DFT results

BeCdGe2As4 (I-4, no. 82)
functional: DD-RSH-CAM with spin-orbit coupling
calculated band gap: 0.91 eV

SrAl2O4 (P6322)
functional: r2SCAN
formation energy from the elements: -3.28 eV/atom
experiment: SrAl2O4 (P21): formation enthalpy -2338.9 kJ/mol (298 K)